First-principles data

At the transition-state theory on optB88-vdW//r2SCAN+rVV10 level, the reaction O-[C3H9Si]* + Ir(MeCp)(chd) → O-Ir(chd)* + [C3H9Si]MeCp (Ir(MeCp)(chd) = (1,3-cyclohexadiene)(methylcyclopentadienyl)iridium) at a full inhibitor layer of (dimethylamino)trimethylsilane (bound by SiMe3(NMe2) + H* → SiC3H9* + C2H7N; 2.8 per nm²) on amorphous SiO₂ film surface with an areal OH density of 4.1/nm² (1.45 nm² periodic slab, gas held at 10 Pa) (remark: not checked against measurements; from a constrained structure, not a true saddle; one patch of a glass that a learned potential made; the final products' energy is unknown; the slab has a lower form; with estimated vibrations) shows a log10 of the net turnover frequency in s⁻¹ at 150 °C, neglecting competing reactions of -45.1, a log10 of the net turnover frequency in s⁻¹ at 250 °C, neglecting competing reactions of -36.8 and a log10 of the net turnover frequency in s⁻¹ at 350 °C, neglecting competing reactions of -31.2. According to r2SCAN+rVV10, the reaction O-H* + HfCl4 → O-HfCl3* + HCl at a full inhibitor layer of 1,2,4-triazole (bound by triazole + OH* → C2H2N3* + H2O; 4.2 per nm²) on amorphous HfO₂ film surface with an areal OH density of 6.7/nm² (lateral cell area: 1.19 nm²) (remark: not checked against measurements; one patch of a glass that a learned potential made) has an overall reaction energy, separated reactants to separated products of 1.04 eV. According to rev-vdW-DF2//r2SCAN+rVV10, the reaction [C6H5N]H* + InCp → [C6H5N]In* + CpH (InCp = (cyclopentadienyl)indium) at a full inhibitor layer of aniline (bound by aniline → C6H6N* + ½ H2; 4.5 per nm²), less one molecule per cell, on clean TiN (100) facet (lateral cell area: 1.78 nm²) (remark: not checked against measurements; its electronic state is in doubt) has an activation barrier from the adsorbed state of 1.50 eV. At the transition-state theory on r2SCAN+rVV10 level, the reaction O-H* + Mo(PhEt)2 → O-Mo(PhEt)(PhEt·H)* (Mo(PhEt)2 = bis(ethylbenzene)molybdenum) on β-Si₃N₄(0001) with 6.0 OH/nm² and 6.0 NH/nm² (1.50 nm² periodic slab, gas held at 10 Pa) (remark: this method missed its lab check on sticking probabilities; a lower path may exist; the product can fall back, so it assumes a further step that takes 1 s; the slab has a lower form) shows a log10 of the net turnover frequency in s⁻¹ at 150 °C, neglecting competing reactions of -12.3, a log10 of the net turnover frequency in s⁻¹ at 250 °C, neglecting competing reactions of -12.9, a log10 of the net turnover frequency in s⁻¹ at 350 °C, neglecting competing reactions of -13.2 and a log10 of the net turnover frequency in s⁻¹ at 450 °C, neglecting competing reactions of -13.5. According to rev-vdW-DF2//r2SCAN+rVV10, W(CO)6 adsorbed on a full inhibitor layer of butanethiol (bound by BuSH → C4H9S* + ½ H2; 6.1 per nm²) on clean W(110) (lateral cell area: 1.48 nm²) (remark: not checked against measurements) has an energy of molecular adsorption, with negative values meaning bound of -0.28 eV. At the transition-state theory on r2SCAN+rVV10 level, the reaction C5H13O2Si* + H2 → C5H14O2Si + H* at a full inhibitor layer of trimethoxy(propyl)silane (bound by Si(nPr)(OMe)3 → SiC5H13O2* + CH2O* + ½ H2; 2.0 per nm²) on bare Mo(110) (1.54 nm² cell, gas at 10 Pa) (remark: this method missed its lab check on layers' densities and losses; a lower path may exist; an unconfirmed saddle; the loss may only thin the layer; the saddle may be that of another motion; with estimated vibrations) shows a log10 of the net turnover frequency in s⁻¹ at 150 °C, neglecting competing reactions of -9.5, a log10 of the net turnover frequency in s⁻¹ at 250 °C, neglecting competing reactions of -6.6, a log10 of the net turnover frequency in s⁻¹ at 350 °C, neglecting competing reactions of -4.9 and a log10 of the net turnover frequency in s⁻¹ at 450 °C, neglecting competing reactions of -3.6. According to transition-state theory on r2SCAN+rVV10, the reaction HfCp(OMe)3 → C8H13HfO3* + H* (by C-H scission; HfCp(OMe)3 = (cyclopentadienyl)trimethoxohafnium) on bare C54-TiSi2(001) (1.57 nm² cell, gas at 10 Pa) (remark: this method missed its lab check on sticking probabilities; assumes that the H is carried off; other bonds change too; the slab has a lower form) has a log10 of the net turnover frequency in s⁻¹ at 150 °C, neglecting competing reactions of 3.1, a log10 of the net turnover frequency in s⁻¹ at 250 °C, neglecting competing reactions of 4.1, a log10 of the net turnover frequency in s⁻¹ at 350 °C, neglecting competing reactions of 4.1 and a log10 of the net turnover frequency in s⁻¹ at 450 °C, neglecting competing reactions of 4.0. At the rev-vdW-DF2//r2SCAN+rVV10 level, MoCl5 adsorbed on a full inhibitor layer of FC6H4NH2 (bound by FC6H4NH2 + OH* → C6H5NF* + H2O; 3.6 per nm²), less one molecule per cell, on amorphous Al₂O₃ film surface with an areal OH density of 7.2/nm² (lateral cell area: 1.11 nm²) (remark: not checked against measurements; includes a rearrangement of the surface; one patch of a glass that a learned potential made; the slab has a lower form) shows an energy of molecular adsorption, with negative values meaning bound of -0.83 eV. According to rev-vdW-DF2//r2SCAN+rVV10, the reaction Ru(EtCp)2 → C14H17Ru* + H* (by C-H scission, with the H going to the surface's N; Ru(EtCp)2 = bis(ethylcyclopentadienyl)ruthenium) on bare cubic TaN(100), distorted (1.54 nm² cell) (remark: not checked against measurements; a structure isn't fully relaxed; its electronic state is in doubt; the ideal slab's distortion is peculiar to this cell) has a reaction energy from the separated reactants to the adsorbed products of 0.09 eV. According to transition-state theory on optB88-vdW//r2SCAN+rVV10, the reaction Ru(tmm)(CO)3 → C7H5O3Ru* + H* (by C-H scission; Ru(tmm)(CO)3 = tricarbonyl(trimethylenemethane)ruthenium) at a full inhibitor layer of butylsilane (bound by SiH3(nBu) → SiC4H10* + H2; 6.3 per nm²), less one molecule per cell, on clean Ru(0001) (1.57 nm² periodic slab, gas held at 10 Pa) (remark: not checked against measurements; from a constrained structure, not a true saddle; the inhibitors move aside, over an unknown barrier; the reference layer relaxed to a lower form; with estimated vibrations) has a common logarithm of the forward reaction rate coefficient (per second, from the adsorbed state) at 250 °C of -37.6. At the transition-state theory on r2SCAN+rVV10 level, the reaction [C6H6N]* + MoO2Cl2 → Cl* + [C6H6N]MoO2Cl at a full inhibitor layer of aniline (bound by aniline → C6H6N* + ½ H2; 3.7 per nm²) on clean Cu(110) (1.08 nm² periodic slab, gas held at 10 Pa) (remark: not checked against measurements; from a constrained structure, not a true saddle; the top may be a constrained point on the way into the layer; with estimated vibrations) shows a k_B T² d ln k/dT for the reaction from the adsorbed state at 400 °C of 0.44 eV, a log10 of the frequency factor for reaction of the adsorbed molecule in s⁻¹ at 400 °C of 12.2, a common logarithm of the forward reaction rate coefficient (per second, from the adsorbed state) at 400 °C of 8.9 and a base-10 logarithm of the reactive sticking coefficient, 400 °C of -2.9. At the rev-vdW-DF2//r2SCAN+rVV10 level, the reaction C4H9S* + H2 → BuSH + H* at a full inhibitor layer of butanethiol (bound by BuSH + OH* → C4H9S* + H2O; 4.1 per nm²) on amorphous MoO₃ with 4.1 OH/nm² (model of the native oxide on Mo) (lateral cell area: 1.46 nm²) (remark: r2SCAN+rVV10 missed its lab check on layers' densities and losses; one patch of a glass that a learned potential made) shows a reaction energy from the separated reactants to the adsorbed products of 1.14 eV, an overall reaction energy, separated reactants to separated products of 1.31 eV and a ΔE_des (gaseous product) of 0.18 eV.